First-principles data

Ru(PhEt)(chd) adsorbed on Ru(10-15) precovered with 5.9 NH per nm², 1.69 nm² cell, PhEt: ethylbenzene, chd: 1,3-cyclohexadiene | rev-vdW-DF2 (remark: a bond is so stretched that an adsorbate may be little more than its pieces; the layer rearranges into a higher form than its reference, and a lower one may exist; an adsorbate's ring lies on the surface, and has nearly left its metal; it may split as it lands; the search may have missed a lower arrangement of the layer) | shortest bond from adsorbate Ru to surface Ru 2.51 Å | shortest bond from adsorbate C to surface Ru 2.17 Å | longest C-C bond length within the adsorbate 1.54 Å | Ru-H bond length within the adsorbate 1.96 Å | C-H bond length within the adsorbate 1.15 Å | Ru-C bond length within the adsorbate 2.14 Å
Ru(PF<sub>3</sub>) adsorbed on the Al/Ru-terminated RuAl(110) surface | rev-vdW-DF2 | shortest bond from adsorbate Ru to surface Ru 2.29 Å | shortest bond from adsorbate Ru to surface Al 2.60 Å | Ru-P bond length within the adsorbate 2.25 Å | F-P bond length within the adsorbate 1.58 Å